DFT results

When an O atom (bonded to 1 In, 1 Ga and 2 Zn at 1.94 to 2.15 Å) in a-InGaZnO4 obtained at a quenching rate of 3 K ps⁻¹ (quenched structure 3, no defects) is calculated with r²SCAN (remark: such values missed their lab check; a learned potential made the glass), the quadrupole coupling C_Q of ¹⁷O is 2.83 MHz and the field-gradient asymmetry η is 0.15.